DFT results

Within DFT-r2SCAN, tetragonal La5Cu2Ga3Al15 [I4mm] is found to have an interband ε2 at 3 eV of 20 and an interband ε2 at 5 eV of 7.9.